First-principles data

Within PBEsol, Cs₂HfClBr₅ [I4mm] is found to have a formation energy per atom of -1.89 eV/atom. Within r2SCAN+rVV10, W₂TiTe₆ [P-6m2] is found to have a formation energy per atom of -0.27 eV/atom. Within LDA, Ni₂Ir₂GeSi [P4/mmm] (remark: doubtful: it includes the strain energy of another functional's geometry) is found to have a formation energy per atom of -0.17 eV/atom. NaRhS2 [P-3m1] was studied in RPA@r2SCAN, where its formation energy per atom equals -0.97 eV/atom. Within PET-OMAD-S+D3(BJ) (machine-learned potential), AlPSnS [P3m1] is found to have a formation energy per atom of -0.40 eV/atom. Yb4SiSe3 [I4/mmm] was studied in HSE06 (remark: doubtful: it includes the strain energy of another functional's geometry), where its formation energy per atom equals -1.44 eV/atom. ordered InAs₀.₈₇₅Sb₀.₁₂₅ [R3] was studied in PBEsol+D3 (remark: doubtful: it includes the strain energy of another functional's geometry), where its formation energy per atom equals -0.13 eV/atom. Ti₂PdAgGa₄ [Amm2] was studied in PBEsol, where its formation energy per atom equals -0.35 eV/atom. Within MS0, PdNi₂CuIn₂ [Cmmm] (remark: doubtful: it includes the strain energy of another functional's geometry) is found to have a formation energy per atom of -0.01 eV/atom. Within r2SCAN, ZnCd₇SeTe₇ [Pmm2] is found to have a formation energy per atom of -0.57 eV/atom. YIn₃AlN₅ [R3m] was studied in SevenNet-0 (machine-learned potential), where its formation energy per atom equals -0.45 eV/atom. Within vdW-DF-cx, La4BiSe2S [Fmmm] (remark: doubtful: it includes the strain energy of another functional's geometry) is found to have a formation energy per atom of -1.83 eV/atom.